DFT results

crystal & symmetry & theory & result \\
\hline
Cs2PtC2 & P-3m1 & r2SCAN+SOC & spin splitting ΔE$_{VB}$ 0.00 meV; coefficient α of the SOC-induced valence-band spin splitting 0.00 eV Å; SOC-induced conduction-band spin splitting 0.00 meV; spin-splitting coefficient α$_{CB}$ 0.00 eV Å \\
As3 Ba2 & P2$_1$/c & r2SCAN+SOC & spin splitting ΔE$_{VB}$ 0.00 meV; coefficient α of the SOC-induced valence-band spin splitting 0.00 eV Å; SOC-induced conduction-band spin splitting 0.00 meV; spin-splitting coefficient α$_{CB}$ 0.00 eV Å \\
K3O(NO2) & I4cm & r2SCAN+SOC & spin splitting ΔE$_{VB}$ 0.00 meV; SOC-induced conduction-band spin splitting 0.00 meV \\
Cu2MgSiSe3S & Cm & r2SCAN+SOC & spin splitting ΔE$_{VB}$ 2 meV; coefficient α of the SOC-induced valence-band spin splitting 0.10 eV Å; SOC-induced conduction-band spin splitting 1 meV; spin-splitting coefficient α$_{CB}$ 0.10 eV Å \\
Br6 Cd1 Cs2 Pb1 & Fm$\bar{3}$m & r2SCAN+SOC & spin splitting ΔE$_{VB}$ 0.00 meV; coefficient α of the SOC-induced valence-band spin splitting 0.00 eV Å; SOC-induced conduction-band spin splitting 0.00 meV; spin-splitting coefficient α$_{CB}$ 0.00 eV Å \\
H9 Ra1 Re1 & P6$_3$/mmc & r2SCAN+SOC & spin splitting ΔE$_{VB}$ 0.00 meV; coefficient α of the SOC-induced valence-band spin splitting 0.00 eV Å; SOC-induced conduction-band spin splitting 0.00 meV; spin-splitting coefficient α$_{CB}$ 0.00 eV Å \\
Ac1 Ag1 Mg1 P2 & P3m1 & r2SCAN+SOC & spin splitting ΔE$_{VB}$ 2 meV; coefficient α of the SOC-induced valence-band spin splitting 0.11 eV Å; SOC-induced conduction-band spin splitting 1 meV; spin-splitting coefficient α$_{CB}$ 0.09 eV Å \\
Lu2 O6 S1 & C2/c & r2SCAN+SOC & spin splitting ΔE$_{VB}$ 0.00 meV; coefficient α of the SOC-induced valence-band spin splitting 0.00 eV Å; SOC-induced conduction-band spin splitting 0.00 meV; spin-splitting coefficient α$_{CB}$ 0.00 eV Å \\
BaBiBSe4 & P21/m & r2SCAN+SOC & spin splitting ΔE$_{VB}$ 0.00 meV; coefficient α of the SOC-induced valence-band spin splitting 0.00 eV Å; SOC-induced conduction-band spin splitting 0.00 meV; spin-splitting coefficient α$_{CB}$ 0.00 eV Å \\
C$_6$H$_{24}$F$_2$N$_{12}$O$_{10}$P$_2$ & P1 & r2SCAN+SOC & spin splitting ΔE$_{VB}$ 0.00 meV; SOC-induced conduction-band spin splitting 0.00 meV \\
CsK2InBr4 & P2/m & r2SCAN+SOC & spin splitting ΔE$_{VB}$ 0.00 meV; coefficient α of the SOC-induced valence-band spin splitting 0.00 eV Å; SOC-induced conduction-band spin splitting 0.00 meV; spin-splitting coefficient α$_{CB}$ 0.00 eV Å \\
C10H8N2O4Zn & P-1 & r2SCAN+SOC & spin splitting ΔE$_{VB}$ 0.00 meV; coefficient α of the SOC-induced valence-band spin splitting 0.00 eV Å; SOC-induced conduction-band spin splitting 0.00 meV; spin-splitting coefficient α$_{CB}$ 0.00 eV Å \\
C$_8$H$_{20}$AuClN$_4$O$_2$ & C2/c & r2SCAN+SOC & spin splitting ΔE$_{VB}$ 0.00 meV; coefficient α of the SOC-induced valence-band spin splitting 0.00 eV Å; SOC-induced conduction-band spin splitting 0.00 meV; spin-splitting coefficient α$_{CB}$ 0.00 eV Å \\
Br2 Cs2 F2 Yb1 & I4/mmm & r2SCAN+SOC & spin splitting ΔE$_{VB}$ 0.00 meV; coefficient α of the SOC-induced valence-band spin splitting 0.00 eV Å; SOC-induced conduction-band spin splitting 0.00 meV; spin-splitting coefficient α$_{CB}$ 0.00 eV Å \\
Ba2 Sb2 Sn1 & Cmc2$_1$ & r2SCAN+SOC & spin splitting ΔE$_{VB}$ 26 meV; SOC-induced conduction-band spin splitting 3 meV \\
KAlH4 & Pnma & r2SCAN+SOC & spin splitting ΔE$_{VB}$ 0.00 meV; coefficient α of the SOC-induced valence-band spin splitting 0.00 eV Å; SOC-induced conduction-band spin splitting 0.00 meV; spin-splitting coefficient α$_{CB}$ 0.00 eV Å \\